Simulation summary

| crystal | symmetry | case | method | result |
|---|---|---|---|---|
| AlNa3B2O6 | P1 | - | a learned potential, on a structure that the potential relaxed and DFT didn't | volume of the MLFF-optimized structure without DFT optimization 12.78 Å³ per atom; energy of formation ΔEf from a machine-learned interatomic potential at the geometry optimized with that potential rather than DFT -2.620 eV atom⁻¹; machine-learned force field energy above the hull of competing phases (MLFF-optimised geometry, not optimised by DFT) 61 meV/atom |
| Os2IrAl5 | P4/mmm | no spin | r2SCAN | modulus of rigidity (G) 70 GPa; Young modulus 188 GPa |
| TmLiTe2O6 | R3 | - | a learned potential, on a structure that the potential relaxed and DFT didn't | volume of the MLFF-optimized structure without DFT optimization 16.05 Å³ per atom; energy of formation ΔEf from a machine-learned interatomic potential at the geometry optimized with that potential rather than DFT -2.054 eV atom⁻¹; machine-learned force field energy above the hull of competing phases (MLFF-optimised geometry, not optimised by DFT) 79 meV/atom |
| Cu3La3Sb4 | I-43d | - | r²SCAN+rVV10 | volumetric mass density 7.63 g/cm3; energy above the lowest-energy combination of other phases -17 meV/atom; cohesive energy Ec 4.59 eV atom⁻¹ |